First-principles data

| compound | symmetry | system | theory | remark | result |
|---|---|---|---|---|---|
| unsupported (100) nanosheet of 7 cation layers taken from cubic rock-salt MgO (Fm-3m) | - | 1 Sr_Mg in a bare 3×3 cell of 79 Å², dopants in the first subsurface cation layer | r2SCAN on r2SCAN+rVV10 geometries | not checked against measurements | solution energy (taking up rock-salt SrO and giving off rock-salt MgO) 2.835 eV per Sr; change on doping in the vacuum-level step (face near the dopants minus far face) 0.04 eV |
| the aqueous cleavage of the Si-O bond of Si(OSiH3)2(O⁻)-OSiH3 (a cluster model of SiO2 in an alkali) by H3PO4 | - | 3 further explicit waters, etchant at 1 mol/L, associative path | PBE0-D3(BJ)/SMD//B3LYP-D4 | this method missed its lab check | Gibbs energy of the reactant complex relative to the separated reactants (25 °C) -49.3 kJ/mol; Gibbs energy of the first transition state relative to the separated reactants (Si-O forms, 25 °C) -10.0 kJ/mol; Gibbs energy of the intermediate relative to the separated reactants (adduct, 25 °C) -23.0 kJ/mol; Gibbs energy of the second transition state relative to the separated reactants (Si-O breaks and H transfer, 25 °C) 9.7 kJ/mol; Gibbs energy of the product complex relative to the separated reactants (25 °C) -47.0 kJ/mol |
| amorphous ternary oxide containing indium and zinc in a mole ratio of 1 to 2 | - | O atom (neighbours Zn at 1.94 Å (which has 4 O), Zn at 2.03 Å (3 O), In at 2.11 Å (5 O), Zn at 2.22 Å (5 O); 3.25 Å from the defect) at an O vacancy (charge 0; the missing O was bonded to 3 In and 2 Zn; nearest metals Zn at 1.6 Å, In at 1.9 Å, In at 2.4 Å, Zn at 2.4 Å and In at 2.7 Å), broadening = 1 eV, energy calibrated to expt. ZnO peak | r2SCAN with half a core hole | not checked against measurements; a learned potential made the glass; includes a lasting rearrangement of the glass | peak cross-section of the O K-edge absorption (1st of 3 peaks) 1.05 Mb; peak cross-section of the O K-edge absorption (2nd of 3 peaks) 0.77 Mb; peak cross-section of the O K-edge absorption (3rd of 3 peaks) 0.69 Mb |
| one CH4 molecule on free-standing monolayer 1H-MoS2 with a hole of one ring (three Mo and three S columns) | - | - | r2SCAN+rVV10 | r2SCAN+rVV10 missed its lab check on the few such cases measured; the empty sheet may be in a higher spin state; one such state, which may not be the lowest | energy relative to the free gas (chemisorbed) -0.59 eV |
| gaseous Bi(vinyl)3 | - | name: trivinylbismuth | binary-encounter-Bethe (BEB) theory on G0W0 levels//ωB97X-D3(BJ) | not checked against measurements | electron energy at the peak of the ionization cross section 65 eV |
| hydrogen at an interstitial site near the junction of orthorhombic-phase Hf<sub>0.5</sub>Zr<sub>0.5</sub>O<sub>2</sub>(100) and amorphous Al<sub>2</sub>O<sub>3</sub> | - | on the a-Al<sub>2</sub>O<sub>3</sub> side, 1.4 Å from interface 1, bonds: 1 O at charge +1, 1 Hf and 1 Zr at charge -1 | HSE06 hybrid DFT | one site in one model; its depth differs with its charge; this method missed its lab check | transition level above valence band of orthorhombic Hf0.5Zr0.5O2 (+1/-1) 4.30 eV; transition level below conduction band of orthorhombic Hf0.5Zr0.5O2 (+1/-1) 1.27 eV; transition level above valence band of amorphous Al2O3 (+1/-1) 3.91 eV; transition level below conduction band of amorphous Al2O3 (+1/-1) 1.52 eV |
| baddeleyite (O<sub>2</sub>Zr) | - | complex of gallium incorporated on the zirconium sublattice and gallium incorporated on the zirconium sublattice (Ga<sub>Zr</sub>–Ga<sub>Zr</sub>), charge -1, spin 1/2, about C1 symmetry, nucleus: Zr with 7 O at 2.03 to 2.29 Å, 2.2 Å from the atom with the most spin | HSE06 hybrid DFT | this charge is never the stable one | quadrupole coupling eQVzz/h of ⁹¹Zr 31.9 MHz; field-gradient asymmetry η 0.39; net spin on the atom (in its Voronoi cell) -0.007 electrons; net s spin on the atom (in its PAW sphere) -0.001 electrons; net d spin on the atom (in its PAW sphere) -0.007 electrons |
| amorphous ternary oxide containing indium and gallium in a mole ratio of 1 to 2 | - | Ga atom (bonded to 4 O; 2.64 Å from the defect) at interstitial H (charge -1; as H on metal; nearest metals In at 1.8 Å, In at 1.9 Å, Ga at 2.6 Å, Ga at 3.0 Å and Ga at 3.1 Å) | HSE06 on r2SCAN geometries | such values missed their lab check; a learned potential made the glass; usually not the lowest form at this charge; includes a lasting rearrangement of the glass | quadrupole coupling C_Q of ⁷¹Ga 19.6 MHz |
| Ru-site Ta in amorphous Ru<sub>70</sub>Ta<sub>30</sub> | - | avg. over sites | r2SCAN meta-GGA | not checked against measurements; a learned potential made the glass | substitution energy (against bulk Ta and bulk Ru) -0.05 eV |
| SiH<sub>3</sub> on Cl-precovered Rh(211) (5.6 Cl/nm²) | - | slab cell with a surface area of 1.07 nm² | rev-vdW-DF2 | this method missed its lab check on clean surfaces; an adsorbed state may be short-lived | formation energy (against SiH4(g) and H2(g)) -2.09 eV |
| amorphous In-Ga-Zn oxide (In:Ga:Zn = 3:2:1) | - | O atom (bonded to 2 In and 1 Ga; 3.20 Å from the defect) at an O vacancy holding one H (charge -1; as H on metal; the missing O was bonded to 2 In and 1 Ga; nearest metals In at 1.9 Å, In at 2.1 Å, Ga at 2.4 Å, Ga at 3.3 Å and Ga at 3.4 Å) | HSE06 on r2SCAN geometries | such values missed their lab check; a learned potential made the glass; it may ionize in a larger cell; metals trap two of the electrons, and in HSE06 such forms are almost never as stable as charge +1 | quadrupole coupling C_Q of ¹⁷O 5.46 MHz |
| hydroxylated wurtzite ZnO(0001), with 5.6 bridging OH per nm² | - | O atom (in HO2; bonded to O, and to Zn of the surface; accepting an H bond from O) of reacted H2O2 (split into HO2 (on Zn) and H (on O)), coverage 0.92 per nm² | HSE06 ΔSCF on r2SCAN+rVV10 geometries | the slab has an unscreened polarization field; the slab's own field lowers the top's lines by roughly 0.2 eV against the substrate's; other products may be lower; less sure, as electrons probably drifted into a level that the hole pulls down | core-level O 1s binding energy (from the vacuum level of the adsorbate-free surface, calibrated to one measured line) 534.71 eV; core-level O 1s binding-energy shift (relative to the substrate's own line) 1.60 eV |
| aqueous-phase hydrolysis of the Si–O linkage in Si(CH<sub>3</sub>)(OH)<sub>2</sub>-OH, a cluster mimicking a low-dielectric-constant organosilicate, with the assistance of H<sub>3</sub>PO<sub>4</sub> | - | microsolvated by 3 extra waters, 1 mol/L etchant, associative route | PBE0-D3(BJ)/SMD//B3LYP-D4 | this method missed its lab check; the change with temperature is unreliable | log10 of the Eyring rate per bond in s⁻¹ (80 °C, 1 mol/L of etchant) -0.6; log10 of the Eyring rate per bond in s⁻¹ (160 °C, 1 mol/L of etchant) -0.1 |
| amorphous phase of Ta<sub>3</sub>N<sub>5</sub> | - | one triplet O2 molecule, most favorable site in one cell, center to nearest glass atom 2.7 Å before insertion, shortest contact after insertion 2.73 Å for O–N, no thermal motion | r2SCAN+rVV10 | a learned potential made the glass; the search can miss sites where the gas takes an electron or reacts; for the intact gas, which may also react with the glass | Bader charge of the molecule -0.15 e; share of the free molecule's spin that stays on it 0.92; bond length in the molecule 1.234 Å; largest displacement of an atom of the glass 0.09 Å; strain energy of the glass 0.05 eV |
| Mo(110) with no preadsorbed species | - | band of the C-H stretch of CH2 bonded to three Mo (the higher in wavenumber of 2 such; one mode per cell) at the reacting site after the step Me* → CH2* + H* (earlier: Me is adsorbed alone), 1.1 nm² per periodic cell | rev-vdW-DF2 | such values missed their lab check in r2SCAN+rVV10; the product may have lower forms | harmonic wavenumber 2953 cm-1 |
| aqueous cleavage of the Si-Si bond of SiH2-SiH2 in the ring SiH2(SiH2)4 (a cluster model of amorphous silicon) by HF | - | direct mechanism with no adduct intermediate, 3 additional explicit waters, etchant concentration 1 mol/L | DLPNO-CCSD(T)/CBS//B3LYP-D4 plus ωB97M-V/SMD solvation | this method missed its lab check | Gibbs energy of the reactant complex relative to the separated reactants (25 °C) 31.0 kJ/mol; Gibbs energy of the transition state relative to the separated reactants (Si-F forms, Si-Si breaks and 4 H transfers, 25 °C) 120.0 kJ/mol; Gibbs energy of the product complex relative to the separated reactants (25 °C) -49.4 kJ/mol |
| gas-phase dissociative ionization e⁻ + Mo(CO)(PMe3) → Mo(PMe3)⁺ + CO + 2 e⁻ | - | - | CCSD(T)//ωB97X-D3(BJ) | not checked against measurements; some of this molecule's thresholds have a large triples correction | thermochemical threshold energy at 0 K 6.59 eV |
| AlN(0001) with a 3:4 ratio of adsorbed F to top-layer Al | - | surface Al atom (bonded to 3 N, and to Cl of the adsorbate; 1.7 Å below the adsorbate-free surface's top heavy atom) beside reacted SiH2Cl2 (split into ClH2Si (on Al and F) and Cl (on Al)), 1.00 nm⁻² coverage | r2SCAN ΔSCF on r2SCAN+rVV10 geometries | its lab check passed, but had no case like this; the slab has an unscreened polarization field; other products may be lower | final-state (screening) part of the Al 2p3/2 shift (relative to the substrate's own line) 0.14 eV |
| monoclinic HfO<sub>2</sub> | P2<sub>1</sub>/c | complex of nitrogen incorporated on the oxygen sublattice and tantalum incorporated on the hafnium sublattice (N<sub>O</sub>–Ta<sub>Hf</sub>), O site with Hf coordination number 3 and average bond distance 2.08 Å, supercell moment 1 μB for charge +3, 0 μB for charge +2, metastable atomic arrangement for charge +3 | DD-r2SCAN | one charge is never the lowest (negative U); the pair isn't bound at some charges; the host also self-traps holes; such values missed their lab check | vertical emission energy if radiative (hole capture at charge +2) 0.42 eV; vertical photoionization energy (hole release from charge +3) 3.17 eV |
| trigonal NTa<sub>2</sub> | P-3m1 | free-standing wire, 0.82 nm across and running along [10-10],, 21 atoms per unit cell, composition Ta<sub>14</sub>N<sub>7</sub>, T = 300 K, transport along the wire axis | PBEsol on rescaled r2SCAN geometries | not checked against measurements | ballistic conductance 2.22 G₀; ballistic conductance per cross-sectional area 0.329 ×10¹⁵ S/m²; ratio to the bulk's ballistic conductance per area 0.472; ratio to the bulk's conductivity (at the same constant relaxation time) 0.108; share of the ballistic conductance in the majority spin channel 52 % |
| hexagonal Co | P6<sub>3</sub>/mmc | sheared along [0001] on (10-10), cell otherwise free to relax | DFT (PBEsol) | - | strain normal to the plane (at 1.4% shear strain) 0.0 %; strain normal to the plane (at 3.5% shear strain) 0.0 %; strain normal to the plane (at 7% shear strain) -0.3 %; strain normal to the plane (at 8.8% shear strain) -0.5 %; strain normal to the plane (at 9.7% shear strain) -0.8 %; strain normal to the plane (at 10.5% shear strain) -1.0 % |
| Cd adatom on a free-standing 1T-SnS<sub>2</sub> monolayer containing a single top-layer S vacancy | - | - | RPBE on r2SCAN+rVV10 geometries | not checked against measurements; may not be converged; a trap on the path costs more to leave; from below, a trap on the path costs more to leave | barrier to pass through the sheet from where it lands (from above) 0.69 eV; barrier to pass through the sheet from where it lands (from below) 0.56 eV |
| tetragonal Al<sub>2</sub>Cu | I4/mcm | Ge randomly substituted for Al, 6.2 defects per 100 lattice sites, i.e. 9% of the Al sublattice | DFT (PBEsol) | - | typical distance from Ge to the nearest Ge 3.78 Å; typical distance from Ge to the nearest Cu 2.57 Å; typical distance from Ge to the nearest Al 2.62 Å; typical distance from Cu to the nearest Cu 2.42 Å; typical distance from Cu to the nearest Al 2.54 Å; typical distance from Al to the nearest Al 2.71 Å |
| wurtzite GaN | P63mc | F on N's site next to Ge on Ga's site, net spin 1 μB at charge +2 and 0 μB at charge +1 | r2SCAN meta-GGA | one charge is never the lowest (negative U); the pair isn't bound at some charges; this method missed its lab check | transition level above valence band (+2/+1) 0.88 eV; transition level below conduction band (+2/+1) 1.49 eV |
| amorphous In-Ga-Zn-O (In:Ga:Zn = 1:4:1) | - | O atom (neighbours Ga at 1.85 Å (which has 4 O), Ga at 1.90 Å (3 O), In at 2.14 Å (6 O); 2.48 Å from the defect) at an O vacancy with one H 2.3 Å away (charge 0; as H on metal; the missing O was bonded to 1 In and 2 Ga; the metals nearest to the vacant site are Ga at 1.7 Å, Ga at 2.0 Å, In at 2.2 Å, Zn at 3.1 Å and Ga at 3.2 Å) | HSE06 on r2SCAN geometries | not checked against measurements; a learned potential made the glass; this form is never the stable one in HSE06 | isotropic ¹⁷O hyperfine coupling -30.1 MHz; principal ¹⁷O hyperfine value (smallest in size) -22.0 MHz; principal ¹⁷O hyperfine value (middle in size) -22.1 MHz; principal ¹⁷O hyperfine value (largest in size) -46.4 MHz |
| gaseous BMe2(CH2Ph) | - | name: (benzyl)dimethylborane | ωB97M-V//ωB97X-D3(BJ) | - | C 2p share of the orbital emptied by vertical ionization 93 %; root-mean-square radius of the orbital emptied by vertical ionization 2.1 Å |
| reaction AlH₃F* + RuF₄* → RuHF₄* + AlH₂F* on the Al/Ru-terminated RuAl(110) surface | - | - | RPBE//rev-vdW-DF2 | this method puts whole depositions too far uphill | reaction energy (each species adsorbed separately) -0.51 eV |
| alpha-quartz O<sub>2</sub>Si | - | complex of fluorine incorporated on the oxygen sublattice and hafnium incorporated on the silicon sublattice (F<sub>O</sub>–Hf<sub>Si</sub>), charge 0, spin 1/2, about C1 symmetry, nucleus: O with 2 Si at 1.62 Å, 1.62 Å from the atom with the most spin, the lower in isotropic coupling's size of 2 such | HSE06 hybrid DFT | this charge is never the stable one | principal ¹⁷O hyperfine value (smallest in size) -39.6 MHz; principal ¹⁷O hyperfine value (middle in size) -39.9 MHz; principal ¹⁷O hyperfine value (largest in size) -52.0 MHz; core-polarization part of the isotropic ¹⁷O hyperfine coupling 2.15 MHz |
| amorphous In-Ga-Zn-O (In:Ga:Zn = 3:1:1) | - | O atom (bonded to 4 In; 3.51 Å from the defect) at an O vacancy holding one H (charge -1; as H on metal; the missing O was bonded to 4 In; nearest metals In at 2.2 Å, In at 2.3 Å, In at 2.5 Å, In at 2.6 Å and Ga at 3.5 Å) | r2SCAN meta-GGA | such values missed their lab check; a learned potential made the glass; it may ionize in a larger cell; metals trap two of the electrons, and in HSE06 such forms are almost never as stable as charge +1 | quadrupole coupling C_Q of ¹⁷O 2.01 MHz; field-gradient asymmetry η 0.89 |
| product adduct in the gas-phase ligand-exchange reaction of AlHCl<sub>2</sub> with SiH<sub>4</sub> to give AlH<sub>2</sub>Cl and SiH<sub>3</sub>Cl | - | multiplicity: singlet | PW6B95-D3(BJ)//ωB97X-D3(BJ) | not checked against measurements | enthalpy at 298 K relative to the separated reactants 32.1 kJ/mol |
| zincblende AsGa | F-43m | complex of boron incorporated on the gallium sublattice and magnesium incorporated on the gallium sublattice (B<sub>Ga</sub>–Mg<sub>Ga</sub>), charge -1, Cs symmetry, local vibrational mode: the 2nd highest of 6 | PBEsol at r2SCAN's lattice | - | harmonic wavenumber (64-site cell, one k-point) 506 cm-1 |
| substitutional nitrogen (N_O) near the interface in an amorphous Al<sub>2</sub>O<sub>3</sub>-on-InGaZnO<sub>4</sub> stack, both layers amorphous | - | 2.7 Å from interface 2 in a-InGaZnO<sub>4</sub>, coordinated by 1 Ga, 2 In and 1 Zn | TASK | one site in one model; the glass itself may hold the carrier; the defect moves or rebonds away from this site; not converged with the cell's size; an unsure charge correction; the same calculation in HSE06 missed its lab check | transition level above valence band of amorphous InGaZnO4 (+5/+4) 0.65 eV |